Computed values

tetragonal CaMgSi₂Al (space group I4̄m2) by MACE-MPA-0 (machine-learned potential) -> bulk modulus 58 GPa
trigonal CsNaZn₂Sb₂ (space group P3̄m1) by PBEsol -> bulk modulus 27 GPa